Computed values

We ran DFT-PBE on Cs4SrMnTe4 in I222 and found that its crystal density is 3.97 g/cc, its energy relative to competing phases is 50 meV atom⁻¹ and its cohesive energy E_c is 2.82 eV atom⁻¹.
When Ca₇N in R3̄m is calculated with r2SCAN+rVV10, the crystal density is 1.78 g/cc and the cohesive energy E_c is 2.85 eV atom⁻¹.
We ran r2SCAN+rVV10 on BOF in Amm2 and found that its crystal density is 2.46 g/cc, its energy relative to competing phases is 49 meV atom⁻¹ and its cohesive energy E_c is 6.07 eV atom⁻¹.
When Zr3Pt3Sb4 in I-43d is calculated with DFT-r2SCAN, the crystal density is 10.61 g/cc, the energy relative to competing phases is 64 meV atom⁻¹ and the cohesive energy E_c is 5.34 eV atom⁻¹.
We ran DFT-r2SCAN on ScSbTe in P4/nmm (no spin) and found that its crystal density is 6.37 g/cc, its cohesive energy E_c is 3.92 eV atom⁻¹ and its N(E_F) is 0.18 per eV per atom.
We ran DFT-PBEsol on ZrCo4P2 in P42/mnm and found that its crystal density is 7.96 g/cc and its N(E_F) is 1.11 per eV per atom.
When CuIn₅Se₈ in P4̄2m is calculated with r2SCAN+rVV10, the crystal density is 5.48 g/cc, the energy relative to competing phases is 1 meV atom⁻¹ and the cohesive energy E_c is 3.42 eV atom⁻¹.
We ran r2SCAN+rVV10 on LiF·2H₂O in Pna2₁ and found that its crystal density is 1.51 g/cc, its energy relative to competing phases is 38 meV atom⁻¹ and its cohesive energy E_c is 3.76 eV atom⁻¹.
We ran DFT-PBE on Be(HF₂)F in P2₁2₁2₁ and found that its crystal density is 1.50 g/cc, its energy relative to competing phases is -12 meV atom⁻¹ and its cohesive energy E_c is 4.47 eV atom⁻¹.
We ran DFT-r2SCAN on CaZn₂P₂ in P3̄m1 and found that its crystal density is 4.07 g/cc.
We ran DFT-r2SCAN on KSr4B3N6 in Im-3m and found that its crystal density is 3.63 g/cc, its energy relative to competing phases is 20 meV atom⁻¹ and its cohesive energy E_c is 5.11 eV atom⁻¹.
We ran DFT-PBE on lithium antimonate in R3c and found that its crystal density is 5.50 g/cc, its energy relative to competing phases is 38 meV atom⁻¹ and its cohesive energy E_c is 4.35 eV atom⁻¹.